cubic ZrN in Fm-3m, cubic, iridium diffusion by exchange with a vacancy, on Zr's site, paired with a vacancy of Zr, rich limits set by the pure elements or spontaneous vacancies, ignoring other compounds by PBEsol on r2SCAN geometries (remark: the same calculation in r2SCAN missed its lab check; diffusion in real samples may be far faster) -> Ea for diffusion, equilibrium cv, Zr-rich 5.50 eV, Ea for diffusion, equilibrium cv, N-rich 2.53 eV
a-InGaZnO (In:Ga:Zn = 1:4:1), Ga atom (bonded to 4 O; 2.76 Å from the defect) at interstitial H (charge -1; as a hydroxyl; nearest metals Ga at 2.4 Å, Zn at 2.5 Å, Ga at 2.8 Å, In at 2.8 Å and Zn at 3.0 Å) by LAK on r2SCAN geometries (remark: such values missed their lab check; a learned potential made the glass; metals trap two of the electrons, and in HSE06 such forms are almost never as stable as charge +1) -> ⁷¹Ga NMR quadrupolar coupling parameter C_Q 19.3 MHz